CaGd2O4 (Pnma)
functional: r2SCAN
hole effective mass along the a axis: 3.6 m₀
hole eff. mass (b direction): 5.8 m₀
c-axis hole effective mass: 9.5 m₀

Mn2Ru3Ga (Cmmm)
functional: r2SCAN
ρλ product along the least favorable axis: 19.9 ×10⁻¹⁶ Ω m²

monoclinic AgO
functional: r2SCAN
average volume of silver atoms by Bader partitioning: 16.0 Å3
average volume of oxygen atoms by Bader partitioning: 11.1 Å3

Ba4Na2O11Tc2 (Amm2)
functional: r2SCAN
DOS effective mass md* of the conduction band: 2.2 m₀
effective density of states for electrons at T = 300 K: 8.4e+19 cm^-3
energy offset of the next same-spin conduction band: 0.05 eV
energy separation to the opposite-spin conduction band minimum: 0.36 eV
hole effective mass mp*: 4.8 m₀
density of states effective mass of holes: 3.6 m₀